Computed values

PBE run on BeB [R-3m] finished: total magnetic moment per atom = 0.00 μB per atom
r²SCAN run on A15 Mo₃Ga [No. 223] finished: total magnetic moment per atom = 0.00 μB per atom